MoBr4(ads) on O-precovered Mo(110) with an O areal density of 10.7 × 10^14 cm⁻², simulation cell of 1.12 nm² in the surface plane
functional: RPBE//rev-vdW-DF2
remark: the same calculation in rev-vdW-DF2 missed its lab check on clean surfaces; a bond is so stretched that an adsorbate may be little more than its pieces; the layer rearranges into a higher form than its reference, and a lower one may exist; it may split as it lands; an adsorbed state may be short-lived; the layer has a lower arrangement that the search missed
change in adsorption energy from the clean surface (positive if weaker): 3.60 eV

Ru(PhEt)(chd) adsorbed on Ru(10-15) precovered with 11.8 H per nm², 1.69 nm² cell, PhEt: ethylbenzene, chd: 1,3-cyclohexadiene
functional: r2SCAN+rVV10//rev-vdW-DF2
remark: the same calculation in rev-vdW-DF2 missed its lab check on clean surfaces; an adsorbate's ring lies on the surface, and has nearly left its metal; a bond is so stretched that an adsorbate may be little more than its pieces; an adsorbed state may be short-lived
change in adsorption energy from the clean surface (positive if weaker): 1.74 eV

HI adsorbed on Ir(111) precovered with 1.9 (EtCp) per nm², 1.61 nm² cell
functional: r2SCAN+rVV10//rev-vdW-DF2
remark: the same calculation in rev-vdW-DF2 missed its lab check on clean surfaces; an adsorbed state may be short-lived; the clean surface was searched harder than the layer; the clean surface's cell may differ in width; it binds differently on the clean surface
change in adsorption energy from the clean surface (positive if weaker): 0.35 eV

SiH4 adsorbed on a Ni/Si-terminated NiSi(111) slab already carrying 1.9 Me-amd per nm², 1.54 nm² cell, Me-amd: N,N'-dimethylacetamidinate
functional: RPBE//rev-vdW-DF2
remark: the same calculation in rev-vdW-DF2 missed its lab check on clean surfaces; an adsorbed state may be short-lived; the search may have missed a lower arrangement of the layer; the clean surface's cell may differ in width
change in adsorption energy from the clean surface (positive if weaker): -0.13 eV

atomic H on Me-amd/Rh(111) (2.5 Me-amd per nm²), 1.57 nm² cell, Me-amd: N,N'-dimethylacetamidinate
functional: r2SCAN+rVV10//rev-vdW-DF2
remark: the same calculation in rev-vdW-DF2 missed its lab check on clean surfaces; the slab's lower magnetic state isn't used; the clean surface's cell may differ in width
change in adsorption energy from the clean surface (positive if weaker): 0.01 eV

Si2Cl6 on Co/Si-terminated CoSi(100) with preadsorbed acac (2.6 nm⁻²), 1.56 nm² cell, acac: acetylacetonate
functional: rev-vdW-DF2
remark: this method missed its lab check on clean surfaces; an adsorbed state may be short-lived; the clean surface's cell may differ in width; it binds differently on the clean surface
change in adsorption energy from the clean surface (positive if weaker): 1.21 eV